DFT results

compound	space group	functional	result
alpha-OsP4	-	r²SCAN	electron Fröhlich coupling constant 0.223; electron polaron stabilization energy 7.6 meV; conduction-band polaron mass 0.53 mₑ; mean energy of the longitudinal polar phonons 34 meV
Cu2In2TeS3	C2, monoclinic	r²SCAN	electron Fröhlich coupling constant 0.131; electron polaron stabilization energy 4.1 meV; conduction-band polaron mass 0.076 mₑ; Fröhlich α (holes) 0.398; hole polaron stabilization energy 13 meV; mean energy of the longitudinal polar phonons 31 meV